LiNaTaNbSe6 [Amm2] (2 + 2 superlattice) was studied in r²SCAN, where its average distance between Nb and its 4 nearest neighbours equals 2.417 Å.